Within r²SCAN, Na3AmTa4O12 (space group Amm2) is found to have a total magnetic moment per atom of 0.3 μ_B/atom. Within r²SCAN+U, Ag2MnHCl6 (space group Pnnm) is found to have a total magnetic moment per atom of 0.4 μ_B/atom. Within r²SCAN, KMnVS3 (space group Cmcm) is found to have a total magnetic moment per atom of 0.0 μ_B/atom. V12CoSn3 (space group Pmmm) was studied in r²SCAN, where its total magnetic moment per atom equals 0.0 μ_B/atom. Mn6NiRh (space group P4/mmm) was studied in r²SCAN, where its total magnetic moment per atom equals 0.9 μ_B/atom. La3FeCu (space group C2/m) was studied in r²SCAN, where its total magnetic moment per atom equals 0.5 μ_B/atom. Within r²SCAN+rVV10, K2AgYbCl6 (space group R-3m) is found to have a total magnetic moment per atom of 0.0 μ_B/atom. ZrCrIn5 (space group P4/mmm) was studied in r²SCAN, where its total magnetic moment per atom equals 0.0 μ_B/atom.